Calculated properties

Q: What does HISS give for Pb$_4$MgS$_5$ (space group R$\bar{3}$m, No. 166)?
A: The theoretical band gap is 0.9 eV.

Task: estimate the HSE12s result for CoCN$_2$ (cobalt carbodiimide) (space group P6$_3$/mmc, No. 194) (remark: doubtful: a missing or small moment may come from starting with too little spin, or none).
Answer: theoretical band gap 0.0 eV

Q: What does r²SCAN+D3(BJ)+SOC give for ZrNb$_2$C$_2$ (space group R$\bar{3}$m, No. 166)?
A: The theoretical band gap is 0.0 eV.

Task: estimate the HSE result for ZrSi$_2$C$_3$ (space group Imm2, No. 44).
Answer: theoretical band gap 1.1 eV

Task: estimate the HSE result for InGa$_5$AlAs$_7$ (space group R3m, No. 160).
Answer: theoretical band gap 1.0 eV

Task: estimate the DD-r²SCANH result for SrCaO$_2$ (space group I4$_1$/amd, No. 141).
Answer: theoretical band gap 6.1 eV

Task: estimate the B3PW91 result for Cu$_2$InGaSe$_2$Te$_2$ (space group C2, No. 5) ((001) plane strained biaxially by +3%).
Answer: theoretical band gap 1.0 eV

Q: What does optB86b-vdW give for La$_2$AlIn$_3$Te$_6$ (space group Cm, No. 8)?
A: The theoretical band gap is 0.0 eV.

Q: What does PBEsol+SOC give for YTiRh$_2$ (space group P4/mmm, No. 123)?
A: The theoretical band gap is 0.0 eV.

Task: estimate the r²SCAN result for MgHg$_4$Se$_3$Te$_2$ (space group R3m, No. 160).
Answer: theoretical band gap 0.0 eV

Task: estimate the HISS result for TaCr$_2$Mn (space group F$\bar{4}$3m, No. 216).
Answer: theoretical band gap 0.0 eV

Task: estimate the r²SCAN result for Ti4B2PSe (space group P-6m2).
Answer: theoretical band gap 0.0 eV

Q: What does HSE give for Mg$_6$Si$_2$N (space group Fm$\bar{3}$m, No. 225)?
A: The theoretical band gap is 0.0 eV.

Task: estimate the evGW0@r²SCAN result for GaPbIO$_6$ (space group P312, No. 149) ((0001) plane strained biaxially by -0.5%).
Answer: theoretical band gap 4.4 eV

Q: What does LDA give for Zr$_2$Sn$_2$PtS$_{10}$ (space group P$\bar{3}$m1, No. 164) (under an applied pressure of 1 GPa)?
A: The theoretical band gap is 0.4 eV.

Q: What does GGA-PBEsol give for ReWCr$_{10}$ (space group C2/m, No. 12) (remark: doubtful: it relaxed to a cell whose proportions differ from the given one's by over 8%)?
A: The theoretical band gap is 0.0 eV.

Task: estimate the vdW-DF-cx result for Hf$_3$Si$_2$ (space group P4/mbm, No. 127) ((001) plane strained biaxially by -1%).
Answer: theoretical band gap 0.0 eV

Task: estimate the r²SCAN result for Fe2P-type palladium silicide.
Answer: theoretical band gap 0.0 eV
In experiments on Pd2Si (P-62m), the band gap is 0 eV (a metal, no gap).

Task: estimate the LDA result for Lu$_2$AlGaW$_2$O$_{12}$ (space group P$\bar{3}$, No. 147).
Answer: theoretical band gap 3.2 eV

Q: What does AM05 give for TiSiC2 (space group P63mc)?
A: The theoretical band gap is 1.0 eV.

Task: estimate the LDA result for VCuGa2 (space group P4/mmm).
Answer: theoretical band gap 0.0 eV

Q: What does HSE give for In$_3$AlNSb$_3$ (space group Cm, No. 8)?
A: The theoretical band gap is 0.0 eV.

Q: What does optB86b-vdW give for LaYCu$_2$Ge$_2$ (space group P$\bar{3}$m1, No. 164)?
A: The theoretical band gap is 0.0 eV.

Q: What does SCAN give for CaLuGaSi (space group Amm2, No. 38) (in the CaLaGaSi lattice)?
A: The theoretical band gap is 0.0 eV.